Within HSE06 hybrid DFT, CuBe2O3 (space group P42/mmc) (temperature: 300) is found to have a proportion of heat-carrying phonon scattering due to 4-phonon interactions at 300 K (Peierls-Boltzmann equation, HSE06 hybrid functional) of 3.2 % and a HSE06 BTE mean free path Λ50 at 50% thermal conductivity accumulation at 300 K of 52.5 nm.
ClF2V (space group C2/m) (temperature: 300) was studied in HSE06+D3, where its proportion of heat-carrying phonon scattering due to 4-phonon interactions at 300 K (Peierls-Boltzmann equation, HSE06 hybrid functional) equals 13.2 % and its HSE06 BTE mean free path Λ50 at 50% thermal conductivity accumulation at 300 K equals 21.1 nm.
Within HSE06+D3, As2HfS2 (space group R-3m) (temperature: 300) is found to have a proportion of heat-carrying phonon scattering due to 4-phonon interactions at 300 K (Peierls-Boltzmann equation, HSE06 hybrid functional) of 14.0 % and a HSE06 BTE mean free path Λ50 at 50% thermal conductivity accumulation at 300 K of 85.6 nm.
Within HSE06 hybrid DFT, Ca2ZnSiTe (space group P63/mmc) (temperature: 300) is found to have a proportion of heat-carrying phonon scattering due to 4-phonon interactions at 300 K (Peierls-Boltzmann equation, HSE06 hybrid functional) of 6.4 % and a HSE06 BTE mean free path Λ50 at 50% thermal conductivity accumulation at 300 K of 23.6 nm.
Within HSE06 hybrid DFT, the magnesium vanadium oxide Mg4VO5 (space group I4/mmm) (temperature: 300) is found to have a proportion of heat-carrying phonon scattering due to 4-phonon interactions at 300 K (Peierls-Boltzmann equation, HSE06 hybrid functional) of 7.9 %, a HSE06 BTE mean free path Λ50 at 50% thermal conductivity accumulation at 300 K of 33.6 nm and an increase in lattice thermal conductivity on isotopic purification at 300 K (HSE06) of 5.2 %.
the copper magnesium platinum oxide CuMgPt2O6 (space group Cmmm) (temperature: 300) was studied in HSE06 hybrid DFT, where its proportion of heat-carrying phonon scattering due to 4-phonon interactions at 300 K (Peierls-Boltzmann equation, HSE06 hybrid functional) equals 11.3 % and its HSE06 BTE mean free path Λ50 at 50% thermal conductivity accumulation at 300 K equals 92.7 nm.
Within HSE06 hybrid DFT, the potassium sodium nickel oxide K3Na3Ni4O8 (space group P1) (temperature: 300) is found to have a proportion of heat-carrying phonon scattering due to 4-phonon interactions at 300 K (Peierls-Boltzmann equation, HSE06 hybrid functional) of 11.8 % and a HSE06 BTE mean free path Λ50 at 50% thermal conductivity accumulation at 300 K of 5.2 nm.
Within HSE06 hybrid DFT, Ga4Ge4Ir4OsRuZn2 (space group Pnn2) (temperature: 300) is found to have a proportion of heat-carrying phonon scattering due to 4-phonon interactions at 300 K (Peierls-Boltzmann equation, HSE06 hybrid functional) of 9.0 % and a HSE06 BTE mean free path Λ50 at 50% thermal conductivity accumulation at 300 K of 30.2 nm.
CuSiO3 (space group Pnma) (temperature: 300) was studied in HSE06 hybrid DFT, where its proportion of heat-carrying phonon scattering due to 4-phonon interactions at 300 K (Peierls-Boltzmann equation, HSE06 hybrid functional) equals 8.0 % and its HSE06 BTE mean free path Λ50 at 50% thermal conductivity accumulation at 300 K equals 28.9 nm.
cubic NiO (temperature: 300) was studied in HSE06 hybrid DFT, where its proportion of heat-carrying phonon scattering due to 4-phonon interactions at 300 K (Peierls-Boltzmann equation, HSE06 hybrid functional) equals 9.4 %, its HSE06 BTE mean free path Λ50 at 50% thermal conductivity accumulation at 300 K equals 166.2 nm and its increase in lattice thermal conductivity on isotopic purification at 300 K (HSE06) equals 3.6 %.
Within HSE06 hybrid DFT, the barium copper tungsten oxide Ba2CuWO6 (space group C2/m) (temperature: 300) is found to have a proportion of heat-carrying phonon scattering due to 4-phonon interactions at 300 K (Peierls-Boltzmann equation, HSE06 hybrid functional) of 12.2 % and a HSE06 BTE mean free path Λ50 at 50% thermal conductivity accumulation at 300 K of 8.2 nm.
Within HSE06 hybrid DFT, GdCuO2 (space group P63/mmc) (temperature: 300) is found to have a proportion of heat-carrying phonon scattering due to 4-phonon interactions at 300 K (Peierls-Boltzmann equation, HSE06 hybrid functional) of 9.3 % and a HSE06 BTE mean free path Λ50 at 50% thermal conductivity accumulation at 300 K of 158.9 nm.
Sn17Ge2 (space group P1) (temperature: 300) was studied in HSE06 hybrid DFT, where its proportion of heat-carrying phonon scattering due to 4-phonon interactions at 300 K (Peierls-Boltzmann equation, HSE06 hybrid functional) equals 27.9 % and its HSE06 BTE mean free path Λ50 at 50% thermal conductivity accumulation at 300 K equals 26.2 nm.
the magnesium copper silver antimonide Mg2CuAgSb2 (space group I-4c2) (temperature: 300) was studied in HSE06 hybrid DFT, where its proportion of heat-carrying phonon scattering due to 4-phonon interactions at 300 K (Peierls-Boltzmann equation, HSE06 hybrid functional) equals 11.3 % and its HSE06 BTE mean free path Λ50 at 50% thermal conductivity accumulation at 300 K equals 16.2 nm.
the thallium vanadium oxide Tl2VO3 (space group P2_1/m) (temperature: 300) was studied in HSE06 hybrid DFT, where its proportion of heat-carrying phonon scattering due to 4-phonon interactions at 300 K (Peierls-Boltzmann equation, HSE06 hybrid functional) equals 14.5 % and its HSE06 BTE mean free path Λ50 at 50% thermal conductivity accumulation at 300 K equals 2.4 nm.
Within HSE06 hybrid DFT, TlIr3Sb2Te6 (space group C2/m) (temperature: 300) is found to have a proportion of heat-carrying phonon scattering due to 4-phonon interactions at 300 K (Peierls-Boltzmann equation, HSE06 hybrid functional) of 19.3 % and a HSE06 BTE mean free path Λ50 at 50% thermal conductivity accumulation at 300 K of 14.5 nm.
CuCmO2 (space group P6_3/mmc) (temperature: 300, grain: 50) was studied in HSE06 hybrid DFT, where its proportion of heat-carrying phonon scattering due to 4-phonon interactions at 300 K (Peierls-Boltzmann equation, HSE06 hybrid functional) equals 9.5 %, its HSE06 BTE mean free path Λ50 at 50% thermal conductivity accumulation at 300 K equals 154.5 nm and its bulk-normalised phonon thermal conductivity κph/κph,bulk at grain size d = 50 nm and T = 300 K (HSE06) equals 34 %.
Within HSE06 hybrid DFT, the sodium lead nickel oxide Na2PbNiO4 (space group C2/c) (temperature: 300) is found to have a proportion of heat-carrying phonon scattering due to 4-phonon interactions at 300 K (Peierls-Boltzmann equation, HSE06 hybrid functional) of 14.5 % and a HSE06 BTE mean free path Λ50 at 50% thermal conductivity accumulation at 300 K of 33.6 nm.
Within HSE06 hybrid DFT, MgNiO2 (space group P4/mmm) (temperature: 300, grain: 20) is found to have a proportion of heat-carrying phonon scattering due to 4-phonon interactions at 300 K (Peierls-Boltzmann equation, HSE06 hybrid functional) of 7.6 % and a HSE06 BTE mean free path Λ50 at 50% thermal conductivity accumulation at 300 K of 297.7 nm.
the potassium iron platinum oxide KFePtO4 (space group P2/m) (temperature: 300) was studied in HSE06 hybrid DFT, where its proportion of heat-carrying phonon scattering due to 4-phonon interactions at 300 K (Peierls-Boltzmann equation, HSE06 hybrid functional) equals 12.4 % and its HSE06 BTE mean free path Λ50 at 50% thermal conductivity accumulation at 300 K equals 33.0 nm.
Within HSE06 hybrid DFT, Ba2FeO6Sb (space group Fm-3m) (temperature: 300) is found to have a proportion of heat-carrying phonon scattering due to 4-phonon interactions at 300 K (Peierls-Boltzmann equation, HSE06 hybrid functional) of 7.7 % and a HSE06 BTE mean free path Λ50 at 50% thermal conductivity accumulation at 300 K of 29.9 nm.
Within HSE06 hybrid DFT, the gadolinium cobalt iridium boride Gd2CoIrB4 (space group P2_1/m) (temperature: 300) is found to have a proportion of heat-carrying phonon scattering due to 4-phonon interactions at 300 K (Peierls-Boltzmann equation, HSE06 hybrid functional) of 2.6 % and a HSE06 BTE mean free path Λ50 at 50% thermal conductivity accumulation at 300 K of 111.0 nm.
CuMnF6 (space group P-1) (temperature: 300) was studied in HSE06 hybrid DFT, where its proportion of heat-carrying phonon scattering due to 4-phonon interactions at 300 K (Peierls-Boltzmann equation, HSE06 hybrid functional) equals 18.0 % and its HSE06 BTE mean free path Λ50 at 50% thermal conductivity accumulation at 300 K equals 10.1 nm.
WMoGe2As2 (space group Cm) (temperature: 300) was studied in HSE06 hybrid DFT, where its proportion of heat-carrying phonon scattering due to 4-phonon interactions at 300 K (Peierls-Boltzmann equation, HSE06 hybrid functional) equals 2.7 %, its HSE06 BTE mean free path Λ50 at 50% thermal conductivity accumulation at 300 K equals 82.7 nm and its increase in lattice thermal conductivity on isotopic purification at 300 K (HSE06) equals 7.9 %.
Cl2NiO6 (space group P2_1) (temperature: 300) was studied in HSE06 hybrid DFT, where its proportion of heat-carrying phonon scattering due to 4-phonon interactions at 300 K (Peierls-Boltzmann equation, HSE06 hybrid functional) equals 50.0 % and its HSE06 BTE mean free path Λ50 at 50% thermal conductivity accumulation at 300 K equals 3.7 nm.
B2HfO6V (space group R-3) (temperature: 300, grain: 50) was studied in HSE06 hybrid DFT, where its proportion of heat-carrying phonon scattering due to 4-phonon interactions at 300 K (Peierls-Boltzmann equation, HSE06 hybrid functional) equals 3.2 %, its HSE06 BTE mean free path Λ50 at 50% thermal conductivity accumulation at 300 K equals 72.5 nm and its bulk-normalised phonon thermal conductivity κph/κph,bulk at grain size d = 50 nm and T = 300 K (HSE06) equals 45 %.
FeAlBP3O12 (space group P63) (temperature: 300) was studied in HSE06 hybrid DFT, where its proportion of heat-carrying phonon scattering due to 4-phonon interactions at 300 K (Peierls-Boltzmann equation, HSE06 hybrid functional) equals 17.4 % and its HSE06 BTE mean free path Λ50 at 50% thermal conductivity accumulation at 300 K equals 49.3 nm.
Within HSE06 hybrid DFT, PdF2-type CoF2 (temperature: 300) is found to have a proportion of heat-carrying phonon scattering due to 4-phonon interactions at 300 K (Peierls-Boltzmann equation, HSE06 hybrid functional) of 6.4 % and a HSE06 BTE mean free path Λ50 at 50% thermal conductivity accumulation at 300 K of 12.5 nm.
Within HSE06 hybrid DFT, the manganese chloride MnCl2 (space group Fd-3m) (temperature: 300) is found to have a proportion of heat-carrying phonon scattering due to 4-phonon interactions at 300 K (Peierls-Boltzmann equation, HSE06 hybrid functional) of 9.0 % and a HSE06 BTE mean free path Λ50 at 50% thermal conductivity accumulation at 300 K of 27.3 nm.
Nb2SiTe4 (space group P-1) (temperature: 300) was studied in HSE06+D3, where its proportion of heat-carrying phonon scattering due to 4-phonon interactions at 300 K (Peierls-Boltzmann equation, HSE06 hybrid functional) equals 2.1 % and its HSE06 BTE mean free path Λ50 at 50% thermal conductivity accumulation at 300 K equals 121.8 nm.
Within HSE06 hybrid DFT, Cr2S3 (space group R-3c) (temperature: 300) is found to have a proportion of heat-carrying phonon scattering due to 4-phonon interactions at 300 K (Peierls-Boltzmann equation, HSE06 hybrid functional) of 3.3 % and a HSE06 BTE mean free path Λ50 at 50% thermal conductivity accumulation at 300 K of 83.4 nm.
Within HSE06 hybrid DFT, the calcium copper platinum oxide CaCuPt2O6 (space group Cmmm) (temperature: 300) is found to have a proportion of heat-carrying phonon scattering due to 4-phonon interactions at 300 K (Peierls-Boltzmann equation, HSE06 hybrid functional) of 4.7 % and a HSE06 BTE mean free path Λ50 at 50% thermal conductivity accumulation at 300 K of 144.4 nm.